According to r²SCAN, CuAu2Zn [P4/mmm] has a field gradient Vzz (Au) of -9.18 ×10²¹ V/m² and a field gradient's asymmetry (Au) of 0.60.
According to r²SCAN, Pt5Pd6Hf [Immm] has a field gradient Vzz (Hf) of 7.28 ×10²¹ V/m², a field gradient's asymmetry (Hf) of 0.40, a quadrupole coupling size (Hf) of 593 MHz and a highest NQR line (Hf) of 125 MHz.
At the r²SCAN level, Al5Pt4Sr2 [Fmmm] shows a field gradient Vzz (Pt) of -10.2 ×10²¹ V/m² and a field gradient's asymmetry (Pt) of 0.57.
According to r²SCAN, Au2PtNb2 [Immm] has a field gradient Vzz (Pt) of -13.2 ×10²¹ V/m² and a field gradient's asymmetry (Pt) of 0.90.
According to r²SCAN, Al3Au4Hf [R-3m] has a field gradient Vzz (Hf) of 1.22 ×10²¹ V/m², a quadrupole coupling size (Hf) of 99.8 MHz and a highest NQR line (Hf) of 21.4 MHz.
At the r²SCAN level, Zn3PtAc2 [Pmm2] shows a field gradient Vzz (Pt) of 37.0 ×10²¹ V/m² and a field gradient's asymmetry (Pt) of 0.16.
According to r²SCAN, SrPt2Cd4 [P42/mnm] has a field gradient Vzz (Pt) of 21.4 ×10²¹ V/m² and a field gradient's asymmetry (Pt) of 0.31.
According to r2SCAN+rVV10, AuAs3Te4 [I4/mmm] has a field gradient Vzz (Au) of 0.86 ×10²¹ V/m², a field gradient's asymmetry (Au) of 0.00, a quadrupole coupling size (Au) of 11.3 MHz and a highest NQR line (Au) of 5.67 MHz.
At the r²SCAN level, PtPd4Sr2Sb3 [P-4m2] shows a field gradient Vzz (Pt) of 3.10 ×10²¹ V/m² and a field gradient's asymmetry (Pt) of 0.00.
According to r²SCAN, LaNiIrAl5 [Imm2] has a field gradient Vzz (Ir) of 2.99 ×10²¹ V/m², a field gradient's asymmetry (Ir) of 0.20, a quadrupole coupling size (Ir) of 59.1 MHz and a highest NQR line (Ir) of 29.7 MHz.
According to r²SCAN, Ga3PtLa2 [Pmm2] has a field gradient Vzz (Pt) of 44.3 ×10²¹ V/m² and a field gradient's asymmetry (Pt) of 0.44.
According to r²SCAN, PtRhY2 [P4/mmm] has a field gradient Vzz (Rh) of 0.42 ×10²¹ V/m², a field gradient Vzz (Pt) of -2.45 ×10²¹ V/m² and a field gradient's asymmetry (Pt) of 0.00.